Calculated properties

| formula | case | functional | remark | Gibbs energy rise at 25 °C (between the two points that set ωB97M-V's barrier) [kJ/mol] |
|---|---|---|---|---|
| aqueous-phase In–O bond scission via O-attack of NH$_{2}$OH on the In$_{2}$O$_{3}$ model cluster In(OH)$_{2}$(H$_{2}$O)-OIn(OH)$_{2}$(H$_{2}$O) | 3 additional explicit water molecules, 1 M etchant, pathway in which the metal first binds the incoming group | B3LYP-D4/C-PCM | this method missed its lab check; the metal has fewer neighbors than in many solids, so may react far more easily than its film; the metal may hold too few waters; ωB97M-V's barriers on metals are below measured ones; forms with a further bridge, which can be much lower, were left out | 56.9 |